First-principles data

According to RS-DDH, Cs2Rb2HgSb2 [R-3m] (+2% biaxial strain in the (0001) plane, other dimensions held) has a calculated band gap of 1.54 eV.

At the evGW0@r2SCAN level, NaLiMoO4 [I-4] shows a calculated smallest direct gap of 8.059 eV.